ordered Ga0.125Al0.875 [R-3m, No. 166] was studied in LDA, where its ΔEf equals 0.00 eV atom⁻¹.

Hf5CN4 [I4/m] was studied in PBE, where its ΔEf equals -1.65 eV atom⁻¹.

InGaPAs [R3m] was studied in LDA, where its ΔEf equals -0.28 eV atom⁻¹.

ZrGeSi2N4O2 [P1] was studied in LDA (remark: doubtful: it includes the strain energy of another functional's geometry), where its ΔEf equals -1.71 eV atom⁻¹.

Within PET-OMAD-S (machine-learned potential), In2Al2AsSb3 [Pm, No. 6] is found to have a ΔEf of -0.11 eV atom⁻¹.

Bi2Te3-type indium(III) telluride [R-3m, No. 166] was studied in PBEsol (remark: doubtful: it includes the strain energy of another functional's geometry), where its ΔEf equals -0.23 eV atom⁻¹. Experiment gives In2Te3 (F-43m) a formation enthalpy of -47 kcal/mol (298 K).

Within PET-MAD-S 1.6+D3(BJ) (machine-learned potential), a sheet of Sb4SSe2Te3 [Cm] (1 layer) is found to have a ΔEf of -0.17 eV atom⁻¹.

InAlBN3 [Cm, No. 8] was studied in MACE-MPA-0 (machine-learned potential), where its ΔEf equals -0.56 eV atom⁻¹.

Within PET-MAD-S 1.6+D3(BJ) (machine-learned potential), CaC2-II [C2/c] is found to have a ΔEf of -0.19 eV atom⁻¹. As measured, CaC2 (tetragonal, I4/mmm) has a formation enthalpy of -14.1 kcal/mol, or -0.204 eV/atom.

magnesium metavanadate [C2/m, No. 12] was studied in PBE, where its ΔEf equals -2.47 eV atom⁻¹.

Ti3IrSi4 (titanium iridium silicide) [Pm, No. 6] was studied in PBEsol (remark: doubtful: it includes the strain energy of another functional's geometry), where its ΔEf equals -0.70 eV atom⁻¹.

CaPbMg4S6O24 [P-3, No. 147] was studied in PBE, where its ΔEf equals -1.93 eV atom⁻¹.

Within PBE, MnFeCo6Pt2Ni6 [I-42m] (remark: doubtful: it includes the strain energy of another functional's geometry) is found to have a ΔEf of -0.01 eV atom⁻¹.

A sheet of In3AlGa2Se6 was studied in revTPSS (remark: doubtful: it includes the strain energy of another functional's geometry), where its ΔEf equals -0.54 eV atom⁻¹.

Within PBE, AlNbO4 [Cmc21] is found to have a ΔEf of -2.62 eV atom⁻¹.

Al2In2PAs3 [Pmm2, No. 25] was studied in LDA (remark: doubtful: it includes the strain energy of another functional's geometry), where its ΔEf equals -0.33 eV atom⁻¹.

Within PBEsol, ZrTiN2O [Cc, No. 9] (remark: doubtful: it includes the strain energy of another functional's geometry) is found to have a ΔEf of -2.09 eV atom⁻¹.

In4Ga2AsP5 [Cm, No. 8] was studied in LDA, where its ΔEf equals -0.27 eV atom⁻¹.

Within r²SCAN, KLaZr2O6 (potassium lanthanum zirconium oxide) [I-42m, No. 121] is found to have a ΔEf of -3.53 eV atom⁻¹.

CoPd2Ni intermetallic [Pmm2, No. 25] was studied in MACE-MPA-0 (machine-learned potential), where its ΔEf equals 0.04 eV atom⁻¹.

Al6SbAs4P [Cm, No. 8] was studied in SevenNet-0 (machine-learned potential), where its ΔEf equals -0.45 eV atom⁻¹.

Within r2SCAN+D3(BJ), ordered SnS1.5Se0.5 [Cm, No. 8] is found to have a ΔEf of -0.54 eV atom⁻¹.

beta-tin nitride [P63/m, No. 176] was studied in PBEsol, where its ΔEf equals 0.22 eV atom⁻¹.

Within LDA, Ni2AuAg [C2/m] (remark: doubtful: it includes the strain energy of another functional's geometry) is found to have a ΔEf of 0.31 eV atom⁻¹.

Within PBE, lanthanum monoxide [Fm-3m, No. 225] (remark: doubtful: it includes the strain energy of another functional's geometry) is found to have a ΔEf of -2.72 eV atom⁻¹.

ordered Hf0.5Zr0.5O2 [Pc, No. 7] was studied in PBEsol, where its ΔEf equals -3.54 eV atom⁻¹.

Ag2NiSn intermetallic [P4/nmm, No. 129] was studied in r²SCAN, where its ΔEf equals 0.02 eV atom⁻¹.

HfZr5C2N4 [Pm, No. 6] was studied in optB88-vdW (remark: doubtful: it includes the strain energy of another functional's geometry), where its ΔEf equals -1.72 eV atom⁻¹.

Within RPBE, Mg2HgZnTe4 (magnesium mercury zinc telluride) [R3m, No. 160] (remark: doubtful: it includes the strain energy of another functional's geometry) is found to have a ΔEf of -0.60 eV atom⁻¹.

Within MACE-MPA-0 (machine-learned potential), YHO2 [Pmn21] is found to have a ΔEf of -2.79 eV atom⁻¹.

Within PET-OMat-S (machine-learned potential), Cd2ZnSeTe2 [Imm2, No. 44] is found to have a ΔEf of -0.50 eV atom⁻¹.

Within PET-OMat-S (machine-learned potential), GdScSi2 (gadolinium scandium silicide) [Amm2, No. 38] is found to have a ΔEf of -0.77 eV atom⁻¹.